DFT results

crystal	symmetry	system	theory	remark	result
CsCl-type CaPd	Pm-3m	r2SCAN structure	HSE06 + Boltzmann transport with a constant mean free path	the same calculation in r2SCAN missed its lab check	apparent charge-carrier density from the modulus of the mean Hall constant at 295 K 4.77 ×10²² cm⁻³; Hall mobility at 295 K divided by the mean free path in nm 0.842 cm²/Vs
a free-standing (111) film of 5 cation layers cut from polar orthorhombic (Pca21) HfO2	-	polar axis c, with 2 H2O taken up on each face and 1 × (H⁺ taken off on the positive face and H⁺ added on the negative face) per 45 Å² cell	one-shot HSE06 on r2SCAN+rVV10 orbitals and geometries	this method missed its lab check; sensitive to the arrangement of H; the k-mesh can miss a band edge	ionisation potential from the bulk valence band maximum at the positively polarised face 6.93 eV; ionization energy (IE) from the bulk VBM at the face with negative polarization charge 7.26 eV
gaseous Nb2I10 in the saturated vapor over solid Nb2I10	-	molecular crystal, space group P-1, 1 formula unit per primitive cell	rev-vdW-DF2	this method missed its lab check on differences between like compounds; melting and decomposition are ignored; the crystal's vibrations may need more k-points; this functional's sublimation energies depend on the pseudopotentials	mole fraction x at the 1 Torr vapor-pressure temperature 1.6e-06
c-elemental silicon	-	point defect Sc_i, net spin 1 μB at charge +2 and 2 μB at charge +1	HISS	the spin is unsure; such values missed their lab check	emission linewidth at 0 K for electron capture by the +2 charge state 0.10 eV; PL FWHM (0 K, hole capture, initial charge +1) 0.10 eV
a-InGaZnO4 (low density, 5.53 g/cc)	-	O atom (bonded to 1 In, 1 Ga and 1 Zn; 3.45 Å from the defect) at interstitial H (charge -1; as a hydroxyl; nearest metals In at 2.5 Å, Ga at 2.5 Å, Ga at 2.6 Å, Zn at 2.6 Å and In at 3.1 Å)	r2SCAN	such values missed their lab check; a learned potential made the glass; metals trap two of the electrons, and in HSE06 such forms are almost never as stable as charge +1; includes a lasting rearrangement of the glass	electric quadrupole coupling constant C_Q of the O-17 nucleus 4.26 MHz; η (EFG) 0.87
gas-phase dissociation Ir(C5Me5)(C2H4)⁺ → Ir(C5Me5)⁺ + C2H4	-	-	ωB97M-V//ωB97X-D3(BJ)	not checked against measurements	reaction energy for dissociation at 0 K 2.47 eV
bare Mo(110) versus amorphous Si3N4 with 4.3 NH2 and 4.3 NH per nm²	-	initial uptake of bis(acetylacetonato)dioxomolybdenum with no inhibitor, precursor at 10 Pa	transition-state theory on optB88-vdW//r2SCAN+rVV10 (no better than guessing on published processes)	r2SCAN+rVV10 missed its lab check on sticking probabilities; first steps on ideal surfaces, not a film's selectivity; one patch of a glass that a learned potential made; the slab has a lower form; this approach missed its lab check on selectivity; uptake on Mo(110) may be too high; uptake on Si3N4 may be too low	log10 of the uptake rate ratio of Mo(110) to Si3N4 at 150 °C 0.1; log10 of the uptake rate ratio of Mo(110) to Si3N4 at 250 °C 0.8; log10 of the uptake rate ratio of Mo(110) to Si3N4 at 350 °C 1.7
cubic zinc telluride	-	point defect B_Te	DD-RSH-CAM	a further charge may be stable	maximum stable charge state 0.00 e; lowest stable charge state q -3 e